Computed values

formula  case  theory  remark  result
single Co atom adsorbed on Si(111) with a monolayer of H (one atop each top-layer Si atom)  -  r2SCAN+rVV10  this method missed its lab check on barriers; the adatom is metastable, as it's lower once it enters or rearranges the surface; it may sink or react before it hops; it lies within the top layers, so is no ordinary adatom  lowest hopping diffusion barrier 0.950 eV
SrTiO3 perovskite with 2 Ga on Ti sites and 1 oxygen vacancy per 4 f.u.  lowest arrangement found, stress-free, space group Amm2, pseudocubic axes a ≤ b ≤ c  r2SCAN+rVV10  not checked against measurements  lattice constant a 3.868 angstrom; b 3.908 angstrom; c lattice parameter 3.936 angstrom; formula unit volume Vfu 59.51 Å^3; mean bridging-anion bond angle between neighbouring octahedra 169.9 °